Compound  Space group  System  Functional  Remark  As 3d core-electron binding energy shift (ΔCEBE) relative to the pristine lattice [eV]
zinc-blende GaAs  F-43m  Be on Ga's site next to interstitial H, charge 0, atom: As with 1 Be at 2.23 Å and 3 Ga at 2.45 Å, 2.2 Å from the defect  PBEsol ΔSCF on r2SCAN geometries  such values missed their lab check; one k-point can split like atoms by about 0.3 eV  -0.13